Simulation summary

Mg3Y3RhAgAu (P-6) was studied in TM, where its calculated bandgap energy equals 0.00 eV.
trigonal Hf2Ni3CuAl2(11-20) (P3m1) (10.2 Å film) was studied in r²SCAN, where its calculated bandgap energy equals 0.00 eV.
Within HISS, orthorhombic Rb2PtAs2(100) (Cmcm) (6.6 Å film) is found to have a calculated bandgap energy of 1.31 eV.
Within HSE, a (110) thin film of MgScAu2 (about 9 Å thick, with Ag for the outermost Au) is found to have a calculated bandgap energy of 0.00 eV.
orthorhombic TiTaAl4(010) (Cmcm) (18.2 Å film) was studied in WC, where its calculated bandgap energy equals 0.00 eV.
Within r²SCAN, cubic Nb3Ni (Pm-3n) is found to have a calculated bandgap energy of 0.00 eV.
BiSbSSeTe (C2/m) was studied in HSE06+D3(BJ), where its calculated bandgap energy equals 0.17 eV.
monoclinic ordered Hf0.5Ti0.5Se2 (Pc) was studied in GLLB-SC, where its calculated bandgap energy equals 0.73 eV.
Within GGA-PBEsol, orthorhombic Be2FeRuSi2 (Amm2) (remark: doubtful: it relaxed to a cell whose proportions differ from the given one's by over 8%) is found to have a calculated bandgap energy of 0.00 eV.
Within HSE, monoclinic Cs3La3Te5S (Cm) is found to have a calculated bandgap energy of 2.36 eV.
Within HISS, monoclinic ordered GaP0.5Sb0.5(010) (C2/m) (5.5 Å film) is found to have a calculated bandgap energy of 0.00 eV.
triclinic Pd7Cu4In (P-1) was studied in WC, where its calculated bandgap energy equals 0.00 eV.
monoclinic YMn3Al2Ga2O12 (C2/m) was studied in HSE (remark: not the ground state), where its calculated bandgap energy equals 4.46 eV.
monoclinic RbAg3Te2(110) (C2/m) (8.7 Å film) was studied in r²SCAN, where its calculated bandgap energy equals 1.24 eV.
monoclinic NaGaTe2 (C2/m) was studied in LDA, where its calculated bandgap energy equals 0.00 eV.
Within r²SCAN, orthorhombic UMoC2(100) (Pnma) (11.2 Å film) is found to have a calculated bandgap energy of 0.00 eV.